Computed values

C on Si's site near the interface of SiO2 on 4H-SiC(1-100), 1.1 Å into the 4H-SiC from interface 1, at a site bonded to 3 C + 1 O by DFT-r2SCAN (remark: one site in one model; shallow levels aren't counted) -> stable charge across the gap of 4H-SiC 0.00 e
pair of neutral Sc and Se atoms in vacuum, lowest electronic state found, positive if the Se end is positive by scalar-relativistic r2SCAN -> dipole moment (2 Å apart) -4.50 D
bare Ru(0001) surface, reaction Ru(EtCp)(NC4H4) → Ru(EtCp)* + NC4H4* (Ru(EtCp)(NC4H4) = (ethylcyclopentadienyl)(pyrrolyl)ruthenium) at a full inhibitor layer of (dimethylamino)trimethylsilane (bound by SiMe3(NMe2) → SiC5H14N* + ½ H2; 1.9 per nm²), less one molecule per cell,, 1.57 nm² cell by optB88-vdW//r2SCAN+rVV10 (remark: not checked against measurements) -> reaction energy (from the separated reactants to the adsorbed products) -2.41 eV
P21/c-phase Hf0.5Zr0.5O2 doped with silicon (3.12% of cations) and containing uncompensated oxygen vacancies (3.12% of oxygen sites), stress-free, one quasi-random Zr16Hf15SiO62 cell by r2SCAN+rVV10 -> monoclinic angle 99.7 degrees, volume per cation site 34.54 Å³
H-transfer step from adsorbed CCHCHCHCCH2CH2CO to the Rh(211) surface, CCHCHCHCCH2CH2CO* → CCHCHCHCCHCH2CO* + H* by r2SCAN+rVV10//rev-vdW-DF2 (remark: not checked against measurements; the slab's lower magnetic state isn't used) -> reaction energy (each species adsorbed separately) -0.51 eV
TiN(001)/a-Ta2O5/TiN(001) stack, mean line of the regular Ti atoms inside the electrode in a stack by PBEsol on r2SCAN geometries (remark: one small model of the interface) -> standard deviation over atoms of the initial-state Ti 2p shift 0.04 eV
the aqueous conversion of [WO2F2(H2O)2] (distorted octahedral, singlet) to [WOF2(OH)2(H2O)] (octahedral, singlet), balanced by liquid water by ωB97M-V/SMD//B3LYP-D4 with no outer waters (remark: not checked against measurements) -> standard Gibbs energy change at 25 °C 4.7 kJ/mol
the gas-phase dissociative ionization e⁻ + GaHMeCl → GaHMe + Cl⁺ + 2 e⁻ by PBE0-D3(BJ)//ωB97X-D3(BJ) (remark: not checked against measurements) -> thermochemical threshold energy at 0 K 17.57 eV
bare W(110) surface, WOCl4 adsorbed, 1.13 nm² cell by r2SCAN+rVV10 (remark: the adsorbed molecule has a nearly broken bond) -> molecular adsorption energy (negative if bound) -5.27 eV
aqueous cleavage of the Ga-O bond of Ga(OH)2(H2O)-OZn(OH)(H2O)2 (a cluster model of an oxide of In, Ga, Zn or Sn, such as IGZO or ITO) by water, 3 further explicit waters, in pure water, hydrolysis by PBE0-D3(BJ)/SMD//B3LYP-D4 (remark: this method missed its lab check; the metal has fewer neighbors than in many solids, so may react far more easily than its film; the metal may hold too few waters; ωB97M-V's barriers on metals are below measured ones; forms with a further bridge, which can be much lower, were left out) -> Gibbs energy barrier at 25 °C (largest rise from the reactants or any minimum reached first) 50.6 kJ/mol, log10 of the Eyring rate per bond in s⁻¹ (25 °C, in pure water) 3.9
Al2O3 on (0001) 4H-SiC, Al atom (bonded to 5 O at 1.75 to 1.94 Å; 1.6 Å into the amorphous Al2O3 from the interface at the C face (000-1) of 4H-SiC) in a stack by HSE06 ΔSCF (remark: atoms' shifts narrowly missed their lab check; one small model of the interface; the frozen core made Al's shifts 12% off in test molecules) -> core-level Al 2p binding-energy shift (relative to the mean line inside the amorphous Al2O3) -0.38 eV
Ti-doped polar orthorhombic HfO2 (Pca2₁) with Ti on 12.5% of cation sites, (001) film at 0% biaxial strain, one quasi-random Hf28Ti4O64 cell by r2SCAN+rVV10 -> mean Bader charge of Ti 2.36 e, mean Bader charge of Hf 2.73 e, mean Bader charge of O -1.34 e
a-In-Ga-O (cation ratio In:Ga = 1:2), Ga atom (bonded to 5 O; to 6 O without the defect; 2.42 Å from the defect) at an O vacancy holding one H (charge +1; as H on metal; the missing O was bonded to 1 In and 3 Ga; nearest metals Ga at 2.1 Å, Ga at 2.1 Å, In at 2.2 Å, Ga at 2.4 Å and Ga at 3.2 Å) by DFT-r2SCAN (remark: such values missed their lab check; a learned potential made the glass) -> quadrupole coupling C_Q of ⁷¹Ga -19.6 MHz, field-gradient asymmetry η 0.85
second transition state in the aqueous cleavage of the Si-O bond of Si(OH)F2-OSiH3 (a cluster model of SiO2) by HF with acetic acid, 3 further explicit waters, etchant at 1 mol/L, its parts already together, associative path; at this point: H transfer by B3LYP-D4/C-PCM -> Si-O distance (bond to the leaving group) 1.841 Å, magnitude of the imaginary frequency 560 cm-1
OSG (SiCOH) with a Si-CH2-Si to Si-O-Si ratio of 1:3 (Si32C16O48H32 cell), reaction Si-C + NH3 → Si-NH2 + H-C of one molecule with one Si-C bond, at one 1.86 Å bond picked for a low transition state, with the attacked Si bonded to 2 O and 2 C, and the leaving C to 2 H and 2 Si at angles of 105°, 106° and 126° to the bond by transition-state theory on r2SCAN+rVV10 (remark: not checked against measurements; the glass is a bond-switching model; no tunnelling or back reaction) -> log10 of the prefactor in s⁻¹ (including the zero-point term, 25 °C) 10.8, log10 of the rate constant in s⁻¹ (once the molecule is beside the bond, 400 °C) -4.9, log10 of the rate per bond in s⁻¹ (in equilibrium with the gas at 1 bar, 400 °C) -7.6, log10 of the prefactor in s⁻¹ (including the zero-point term, 400 °C) 10.1, log10 of the rate constant in s⁻¹ (once the molecule is beside the bond, 900 °C) 1.3, log10 of the rate per bond in s⁻¹ (in equilibrium with the gas at 1 bar, 900 °C) -2.1
breaking of the Si–O bond in the SiO2 model compound Si(OSiH3)2(OH)-OSiH3 by HF combined with ethanoic acid under aqueous conditions, 3 further explicit waters, etchant at 1 mol/L, its parts already together, associative path by ωB97M-V/SMD//B3LYP-D4 (remark: this method missed its lab check) -> electronic energy of the product complex relative to the separated reactants -51.9 kJ/mol
the Σ3 (441)/(225)[1-10] asymmetric tilt grain boundary in fcc Au by RPBE (remark: the same calculation in r2SCAN missed its lab check; sensitive to the k-points) -> grain boundary energy 0.126 J/m²
bare Co(0001) surface, reaction Hf(NMe2)4 → Hf(NMe2)3* + NMe2* (Hf(NMe2)4 = tetrakis(dimethylamido)hafnium) at a full inhibitor layer of 3-hexyne (bound by hexyne → C6H9* + ½ H2; 3.4 per nm²), less one molecule per cell,, 1.47 nm² cell by optB88-vdW//r2SCAN+rVV10 (remark: not checked against measurements; from a constrained structure, not a true saddle) -> transition-state energy (relative to the separated reactants) 1.18 eV, activation barrier (from the adsorbed state) 2.22 eV
gas-phase reaction Sb(iPr)3 → SbH(iPr)2 + propene by CCSD(T)//PBE0-D3(BJ) (remark: not checked against measurements) -> reaction enthalpy at 298 K 93.4 kJ/mol
TiN (100) (bare starting surface, added oxygen coverage 5.6 nm⁻²), recoil ejection of O from the surface, kick along the outward normal to the O atom, which has 2 O-Ti bonds to the surface and is outermost, 0.71 nm² cell at 0 K, one trajectory after a recoil of 9.942 eV by r2SCAN molecular dynamics -> rise of the O (at 5.08 fs) 0.54 Å, rise of the O (at 11.17 fs) 1.06 Å, rise of the O (at 17.88 fs) 1.50 Å, rise of the O (at 27.99 fs) 2.03 Å, rise of the O (at 40.73 fs) 2.56 Å, rise of the O (at 53.53 fs) 3.01 Å
non-crystalline In–Ga–Zn oxide with [In]:[Ga]:[Zn] = 5:1:3, O atom (bonded to 1 In, 1 Ga and 2 Zn; 3.58 Å from the defect) at interstitial H (charge -1; as a hydroxyl; nearest metals In at 2.4 Å, In at 2.6 Å, In at 2.6 Å, Ga at 2.7 Å and In at 3.0 Å) by HSE06 on r2SCAN geometries (remark: such values missed their lab check; a learned potential made the glass; the structure isn't a minimum in HSE06; it may ionize in a larger cell; metals trap two of the electrons, and in HSE06 such forms are almost never as stable as charge +1) -> quadrupole coupling C_Q of ¹⁷O 2.31 MHz
non-crystalline In–Ga–Zn oxide with [In]:[Ga]:[Zn] = 2:2:1, O atom (bonded to 4 In; 3.95 Å from the defect) at interstitial H (charge +1; as a hydroxyl; nearest metals Zn at 2.4 Å, In at 2.4 Å, Zn at 2.6 Å, Ga at 2.7 Å and Zn at 2.9 Å) by DFT-r2SCAN (remark: such values missed their lab check; a learned potential made the glass) -> quadrupole coupling C_Q of ¹⁷O 1.85 MHz, field-gradient asymmetry η 0.43
gas-phase ion-pair formation e⁻ + MgCl(OtBu) → MgCl⁻ + OtBu⁺ (rearranged) + e⁻ by B2GP-PLYP-D3(BJ)//ωB97X-D3(BJ) (remark: not checked against measurements) -> thermochemical threshold energy at 0 K 8.49 eV
clean monoclinic WO3(001), ordered monolayer of the thiol C8H18S (R-SH → RS* + H*, R = octyl, H* on a surface anion), 1.84 molecules per nm², 1 per cell by rev-vdW-DF2 (remark: this kind of calculation missed its lab check; protons moved, so the layer isn't quite the equation's product) -> monolayer thickness (from the uncoated surface's top atom to the molecules', not counting H) 3.8 Å